First-principles data

r2SCAN gives Gd₂GeMoO₈ in I4̄ a Ge 4p orbital occupancy per atom of 1.0, a centre of gravity of the occupied Ge 4p states with respect to the top of the valence band of -3.31 eV, a Mo 4d orbital occupancy per atom of 3.3, a centre of gravity of the occupied Mo 4d states with respect to the top of the valence band of -4.88 eV, an O 2p orbital occupancy per atom of 4.8 and a centre of gravity of the occupied O 2p states with respect to the top of the valence band of -2.38 eV.